DFT results

tetragonal ZrO2(100)/cubic BP(110) interface | r2SCAN+rVV10 with HSE06 band edges | valence band offset of ZrO2 with respect to BP: -2.53 eV | conduction band offset of ZrO2 with respect to BP: 1.21 eV
Fm-3m Ag(110) on P-3m1 MgI2(0001) | r2SCAN+rVV10 | shortest interfacial contact distance: 3.08 Å | dipole-induced potential shift at the interface: 0.951 eV
P4/nmm Bi2OS2(001) on Pnma BaH2(001), fit 2 | r2SCAN+rVV10 with HSE06 band edges | valence band offset of Bi2OS2 with respect to BaH2: 0.271 eV | conduction band offset of Bi2OS2 with respect to BaH2: -2.67 eV
P63/mmc AlTi4N3(0001) on Imma Zn2SnO4(101) [spinel (111)] | r2SCAN+rVV10 with HSE06 band edges (remark: this method failed a lab check: a barrier's change between two metals on one substrate) | n-type Schottky barrier: -0.560 eV | p-type Schottky barrier: 3.38 eV
cubic TiC(100) on rhombohedral InGaZnO4(11-20) | r2SCAN+rVV10 with HSE06 band edges (remark: this method failed a lab check: a barrier's change between two metals on one substrate) | n-type Schottky barrier: 0.566 eV | p-type Schottky barrier: 2.42 eV
β-Al0.75Ga1.25O3/β-Al1.5In0.5O3 heterojunction on β-Ga2O3(−201) | a dielectric-dependent hybrid + spin-orbit coupling | conduction band offset of β-Al1.5In0.5O3 with respect to β-Al0.75Ga1.25O3: 0.417 eV | calculated energy gap of β-Al0.75Ga1.25O3: 5.73 eV | calculated energy gap of β-Al1.5In0.5O3: 6.11 eV
I-42d ZnSnAs2(110) on C2/m As2Te3(201) | r2SCAN+rVV10 with HSE06 band edges | valence band offset of ZnSnAs2 with respect to As2Te3: 0.183 eV | conduction band offset of ZnSnAs2 with respect to As2Te3: 0.162 eV
hexagonal V2AlC(0001)/orthorhombic BaGeO3(001) | r2SCAN+rVV10 | shortest interfacial contact distance: 1.90 Å | dipole-induced potential shift at the interface: 2.69 eV
P42/n Zr3Si(100) on Pm-3m CuAu3(100) | r2SCAN+rVV10 | separation work: 3.86 J/m2 | shortest interfacial contact distance: 2.44 Å | work function of Zr3Si minus that of CuAu3: -1.56 eV
R-3m RbNdSe2(0001) on P-3m1 ZrS2(0001) | r2SCAN+rVV10 with HSE06 band edges (remark: 4f levels left out) | valence band offset of RbNdSe2 with respect to ZrS2: 1.36 eV | conduction band offset of RbNdSe2 with respect to ZrS2: 2.20 eV
hexagonal Dy(10-10)/orthorhombic NiSi(001) | r2SCAN+rVV10 | separation work: 3.51 J/m2 | shortest interfacial contact distance: 2.68 Å | work function of Dy minus that of NiSi: -1.16 eV
L10 NbIr(110)/cubic CdSe(100) | r2SCAN+rVV10 | shortest interfacial contact distance: 2.54 Å | dipole-induced potential shift at the interface: -0.889 eV